First-principles data

MS-B86bl predicts that neutral interstitial H (H_i) in monoclinic ordered K1.5Na0.5ZnSn [Pm, monoclinic] (32-atom supercell, elemental reference states) (remark: doubtful: it includes the strain energy of another functional's geometry) has an energy of formation of 0.4 eV.
WC gives a neutral In-on-Sb antisite (In_Sb) (site 2 of 5) in trigonal In3Al3PSb5 [P3m1, trigonal] (36-atom supercell, elemental reference states) (remark: doubtful) an energy of formation of 1.8 eV.
PBEsol gives a neutral missing Na atom (v_Na) in rhombohedral NaCeSe2 [R-3m, rhombohedral] (28-atom supercell, elemental reference states) an energy of formation of 1.5 eV.
vdW-DF3-opt2 gives a neutral missing Zn atom (v_Zn) in rhombohedral ZnCN2 [R-3m, rhombohedral] (32-atom supercell, elemental reference states) (remark: doubtful: it includes the strain energy of another functional's geometry) an energy of formation of 3.4 eV.